Calculated properties

[DFT-PBEsol] Be4Se3O in Amm2: effective mass of electrons = 0.36 m_0
[optB86b-vdW] MgCuAgHfTe4 in I-4 (remark: doubtful: it includes the strain energy of another functional's geometry): formation energy = -0.37 eV per atom